Calculated properties

1. cesium sodium calcium fluoride (Cs₂NaCaF₆) in Fm3̄m, 6 GPa: DFT (PBEsol) cell volume per atom 16.0 Å³ per atom